{"formula": "otherwise adsorbate-free Si(001)(2×1)", "case": "band of the scissor of SiH2 bonded to Ge and Si (one mode per cell) at the reacting site before the step SiH2* → SiH* + H* (bridging neighbouring atoms of two dimers in one row (Si and Ge)), 2.4 nm² cell", "xc": "r²SCAN+rVV10", "band position (harmonic approximation) [cm⁻¹]": 907, "vibrational wavenumber in the harmonic approximation with hydrogen exchanged for deuterium [cm⁻¹]": 657}
{"formula": "gas-phase reaction GeHEt3 → GeHEt2 + Et", "xc": "a collision-limit estimate on ωB97M(2)//PBE0-D3(BJ)", "remark": "not checked against measurements", "log₁₀ of the upper-bound high-pressure-limit rate coefficient in s⁻¹ at 200 °C": -15.2, "log₁₀ of the upper-bound high-pressure-limit rate coefficient in s⁻¹ at 300 °C": -8.9, "log₁₀ of the upper-bound high-pressure-limit rate coefficient in s⁻¹ at 400 °C": -4.5}
{"formula": "gaseous As(SH)3", "case": "name: tris(sulfanyl)arsine", "xc": "ωB97X-D3(BJ)", "As Hirshfeld charge [e]": 0.19, "net Hirshfeld charge of each SH group [e]": -0.07}
{"formula": "AlN", "sg": "P63mc", "case": "ordered alloy with Sb on 1 of 8 N sites, wurtzite structure, neutral Al8N7Sb cell of symmetry P3m1", "xc": "DFT-r2SCAN", "average lattice parameter a referred to the host unit cell [Å]": 3.265, "mean cell parameter c, normalised to the host cell [Å]": 5.230, "volume difference from the pure host crystal per antimony atom [Å3]": 27.0}
{"formula": "gas-phase electron-impact dissociative ionization e + VO2Br → VOBr⁺ + O + 2e", "xc": "B2GP-PLYP-D3(BJ)//ωB97X-D3(BJ)", "remark": "not checked against measurements", "thermochemical reaction threshold ΔE(0 K) [eV]": 14.55}
{"formula": "gas-phase electron-impact dissociative ionization e + SiF(OSiH3) → SiF⁺ + SiH3O + 2e", "xc": "ωB97M-V//ωB97X-D3(BJ)", "remark": "not checked against measurements", "thermochemical reaction threshold ΔE(0 K) [eV]": 12.87}
{"formula": "InGaZnO4 (indium gallium zinc oxide)", "sg": "P2/m, no. 10", "case": "N on the O site neighboring F on the O site, Ga and Zn ordered in rows, charge +1, spin 1/2, on the O site with 2 Ga and 2 Zn at a mean 2.03 Å and the O site with 3 In and 1 Zn at a mean 2.12 Å, about Cs symmetry, nucleus: In with 5 O at 2.10 to 2.20 Å and 1 F at 2.30 Å, 3.3 Å from the atom with the most spin", "xc": "DFT-HSE06", "remark": "the isotropic part lacks core polarization", "A(¹¹⁵In) principal value (smallest in magnitude) [MHz]": -26.1, "¹¹⁵In A-tensor principal component (middle in magnitude) [MHz]": -26.9, "principal ¹¹⁵In hyperfine coupling constant of largest magnitude [MHz]": -27.6}
{"formula": "TaN (tantalum(III) nitride)", "sg": "P-6m2, no. 187", "case": "W on the Ta site, rich limits set by the pure elements or spontaneous vacancies, ignoring other compounds", "xc": "DFT-r2SCAN", "remark": "not checked against measurements", "E_sol(W), Ta-rich, μ_W = E_bulk(W) [eV]": 1.78, "E_sol(W), N-rich, μ_W = E_bulk(W) [eV]": -0.87}